DFT (LDA) gives MnCoZn4 (P4/mmm) a magnetic moment of 0.40 μB/atom.
r2SCAN+SOC gives hexagonal Pt5In (No. 189) (biaxially strained by -0.8% in the (0001) plane) an average volume per atom of 15.9 Å³ per atom.
hybrid DFT (HSE06) predicts that beta-Al2TiO5 (uniaxial strain ε = +2.4% along [010]) has a calculated bandgap of 4.76 eV.
optPBE-vdW predicts that rhombohedral NbO2 (No. 160) has a DOS near EF (about ±0.2 eV) of 0.802 states/eV per atom and an average Fermi velocity of 2.159 10⁵ m/s.
MVS gives monoclinic AuGeAs2 (No. 12) (biaxially strained by +0.75% in the (010) plane) a DOS near EF (about ±0.2 eV) of 0.301 states/eV per atom and an average Fermi velocity of 9.321 10⁵ m/s.
PET-OMat-S (machine-learned potential) predicts that trigonal TiMoSi2C4 (No. 156) (4 GPa) (remark: without LO-TO splitting) has a highest phonon wavenumber at q = 0 (without LO–TO splitting) of 783 cm^-1.
hybrid DFT (HSE06) predicts that monoclinic MgP4 (No. 14) (7.5 GPa) has a calculated minimum direct band gap of 1.003 eV.
DFT (LDA) predicts that cubic NaLiAgAs (No. 216) (remark: without LO-TO splitting) has a highest phonon wavenumber at q = 0 (without LO–TO splitting) of 297 cm^-1.
DFT-PBEsol predicts that RbK2TlBr4 (P2/m) (+2.4% biaxial strain in the (001) plane) has a lowest optical-branch frequency at the BZ center (negative for an imaginary mode) of 29.38 cm^-1, a mean electronic dielectric constant ε∞ of 3.060 and a directionally averaged long-wavelength refractive index of 1.749.
DFT-PBEsol predicts that trigonal LaInAlGe2 (No. 156) has an electron-phonon resistivity at 300 K of 37.2 μΩ-cm.
rVV10 gives trigonal HfSeTe (No. 164) a crystal density of 7.514 g/cc, an average nearest-neighbor distance of 2.812 Å, a lattice parameter along the a axis of 3.877 Å, a c-axis length of 13.07 Å and a ⟨dNN⟩ (Hf site, 6-fold coordination) of 2.812 Å.
hybrid DFT (HSE06) gives tetragonal CaMnRhP2 (No. 119) a DOS near EF (about ±0.2 eV) of 0.259 states/eV per atom, a G_Hill of 90.92 GPa, a VRH-averaged elastic modulus E of 213.6 GPa, an elastic stiffness c11 of 304.0 GPa, an elastic stiffness c12 of 83.87 GPa and an elastic stiffness c13 of 52.31 GPa.
PET-OMat-S (machine-learned potential) predicts that orthorhombic Al2CoRh3Ni2 (No. 69) has an E_f of -0.43 eV atom⁻¹.
hybrid DFT (HSE06) predicts that rhombohedral ordered Hg0.25Zn0.75S0.75Te0.25 (No. 160) (uniaxial strain ε = +0.8% along [1-100]) has an average volume per atom of 23.4 Å³ per atom.
DFT (r2SCAN) gives Ga3AlN2Sb2 (Pmm2) a lowest optical-branch frequency at the BZ center (negative for an imaginary mode) of 43.87 cm^-1.
r2SCAN+rVV10 predicts that monoclinic CaIn2Cl4 (No. 12) has a crystal density of 3.264 g/cc, an average nearest-neighbor distance of 2.781 Å, a cell parameter along the b axis of 4.006 Å, a c-axis length of 8.749 Å, an angle β between the conventional lattice vectors a and c of 112.9 deg and a ⟨dNN⟩ (Ca site, 6-fold coordination) of 2.715 Å.